Calculated properties

| crystal | symmetry | case | functional | remark | result |
|---|---|---|---|---|---|
| Si dangling bond (two Si and one O back bonds) near the interface of HfO2 on Si(001) with a SiO2 interlayer | - | 0.5 Å into the Si from interface 4, the lower (001) face of Si against SiO2, total charge 0, reaction: among the atoms of Si-H + HF, a step that breaks Si-H, O-H and Hf-F and forms Si-F, Hf-H and H-H | RPBE | one path at one site in one model; the start differs between HSE06 and r2SCAN; not checked against measurements | ΔE = E_final − E_initial -0.87 eV |
| 4H-SiC | - | Ru_Si center, 4H structure, h site of the Si sublattice, 1 × 10^20 charge-neutral defects per cm³ | r²SCAN + T-matrix and Boltzmann transport | this method missed its lab check | mean inverse phonon lifetime at 2 THz from the defect mass difference alone 0.59 ns⁻¹; mean inverse phonon lifetime at 3 THz from the defect mass difference alone 4.2 ns⁻¹; mean inverse phonon lifetime at 4 THz from the defect mass difference alone 24 ns⁻¹; mean inverse phonon lifetime at 6 THz from the defect mass difference alone 360 ns⁻¹; mean inverse phonon lifetime at 8 THz from the defect mass difference alone 90 ns⁻¹; mean inverse phonon lifetime at 12 THz from the defect mass difference alone 63 ns⁻¹ |
| free-standing (100) slab of tetragonal (P42/nmc) Hf0.5Zr0.5O2 with 8 cation layers | - | indexing cell: 3.6 × 3.6 × 5.2 Å, cation order: alternating Hf/Zr planes, H2O coverage: 1 per 37 Å² cell on each face | r²SCAN+rVV10 | not checked against measurements; it may have no barrier to the lower form; sensitive to the arrangement of H; only metastable | avg. bond length (cation layer no. 7 from the higher-vacuum-level surface) 2.168 Å; avg. bond length (cation layer no. 8 from the higher-vacuum-level surface) 2.090 Å |
| rhombohedral MoS2 | - | As_Mo center | DD-RSH-CAM | this method missed its lab check on levels | ZPL (e⁻ capture at q = 0) 1.21 eV; dFC (electron capture, initial charge state 0) 0.06 eV; free-to-bound emission peak (radiative electron capture, initial q = 0) 1.15 eV; emission FWHM at 300 K for electron capture in charge state 0 0.13 eV |
| amorphous SiO2 with 4.1 OH per nm² | - | reaction Mo(CO)6 → Mo(CO)5* + CO at a full inhibitor layer of trimethoxy(propyl)silane (bound by Si(nPr)(OMe)3 + H* → SiC5H13O2* + CH4O; 2.8 per nm²), 1.45 nm² cell, gas at 10 Pa | transition-state theory on rev-vdW-DF2//r²SCAN+rVV10 | not checked against measurements; from a constrained structure, not a true saddle; one patch of a glass that a learned potential made; the final products' energy is unknown; the slab has a lower form; with estimated vibrations | log10 of the net turnover frequency in s⁻¹ at 150 °C, neglecting competing reactions -43.6; log10 of the net turnover frequency in s⁻¹ at 250 °C, neglecting competing reactions -35.4; log10 of the net turnover frequency in s⁻¹ at 350 °C, neglecting competing reactions -29.7 |
| ZnGaInO4 | No. 10 | v_In center, with an ordered cation distribution, In sublattice site surrounded by 6 O at 2.19 Å on average, net spin moment 2 μB when the charge is -1 and 1 μB when it is -2 | HSE06 | one charge is never the lowest (negative U); the carrier changes its orbital on the way; from an extrapolated curve; such barriers missed their lab check, and real ones can be far lower | Eb,n (classical, CC diagram, q = -1 before capture) 0.05 eV; Marcus activation energy for electron capture by the defect in charge state -1 0.09 eV; Eb,p (classical, CC diagram, q = -2 before capture) 0.02 eV; hole capture barrier from Marcus theory (initial charge state -2) 0.01 eV |
| Al(CH3) adsorbed on Al-terminated Al3Ti(110) | - | - | optB88-vdW//rev-vdW-DF2 | the same calculation in rev-vdW-DF2 missed its lab check | formation energy with Al(s), CH4(g) and H2(g) as reference states -0.05 eV |
| La-Nb co-doped m-HfO2 (P21/c), 6.25 cat% La and 6.25 cat% Nb | - | 0 GPa, Hf28La2Nb2O64 quasirandom supercell, single configuration | r²SCAN | - | direction-averaged clamped-strain static permittivity 20.0; smallest eigenvalue of the static εr tensor at zero strain change 16.1; intermediate principal static dielectric constant at constant strain 20.8; highest principal static k value at fixed strain 23.0 |
| zinc-blende InP | F-43m | Te on P's site | r²SCAN+rVV10 with HSE06 band edges | this method missed its lab check | q_max (stable charge states) 1 e; lowest stable defect charge state 0.00 e |
| the aqueous cleavage of the Hf-O bond of Hf(OH)3-OHf(OH)3 (a cluster model of HfO2) by HF2⁻ | - | 1 further explicit water, etchant at 1 mol/L, a path on which the metal first binds the new group | ωB97M-V/SMD//B3LYP-D4 | this method missed its lab check; the change with temperature is unreliable; the metal has fewer neighbors than in many solids, so may react far more easily than its film; the metal may hold too few waters; with so few waters the separated reactants lie too high, so the etchant seems too reactive; ωB97M-V's barriers on metals are below measured ones; forms with a further bridge, which can be much lower, were left out | free energy of activation ΔG_act (80 °C, max. rise from reactants or any prior minimum) 64.3 kJ mol⁻¹; decadic logarithm of the Eyring–Polanyi rate per bond in s⁻¹ at 80 °C with etchant at 1 mol dm⁻³ 3.4 |
| F_O defect in a-In-Ga-O (In/Ga = 1/5) | - | at the position of a host O atom formerly bound to Ga (1.84 Å), Ga (1.90 Å) and Ga (1.98 Å) | HSE06 | a learned potential made the glass; not checked against measurements; one site in one model; in a larger cell the conduction band may take its electrons | (−/+) defect level below the bottom of the conduction band -0.71 eV |
| monoclinic HfO2 | - | F_O-H_i pair, 3-fold Hf-coordinated O site, mean distance 2.08 Å, total magnetic moment 1 μB for q = -1 and 0 μB for q = -2, metastable configuration for q = -2 | HISS | one charge is never the lowest (negative U); from an extrapolated curve; such barriers missed their lab check, and real ones can be far lower | Marcus activation energy for electron capture by the defect in charge state -1 0.19 eV |
| amorphous In2O3 | - | O atom (bonded to 4 In at 2.12 to 2.26 Å), defect-free, quenched sample 1 | HSE06 on r²SCAN geometries | such values missed their lab check; a learned potential made the glass | ¹⁷O quadrupole coupling constant (C_Q) 4.19 MHz |
| gas-phase bond fission of SeF2 yielding SeF + F | - | - | B2GP-PLYP-D3(BJ)//ωB97X-D3(BJ) | not checked against measurements | 0 K bond dissociation energy 3.47 eV |
| amorphous Ga2O3 | - | O atom (bonded to 3 Ga at 1.82 to 1.97 Å), quenched structure 1, no defects | r²SCAN | such values missed their lab check; a learned potential made the glass | ¹⁷O quadrupole coupling constant (C_Q) 5.26 MHz; EFG asymmetry parameter η 0.67 |
| zinc-blende BN | - | Ta_i center | HSE06 | a lower state may be missing; spin-orbit coupling matters here, and is left out; less sure for a partly filled d or f shell; an unsure finite-size correction; the host's gap may be too narrow; the guest may have taken a host atom's site; this method missed its lab check | (4+/5+) defect level above the top of the valence band 0.57 eV; (4+/5+) defect level below the bottom of the conduction band 5.22 eV |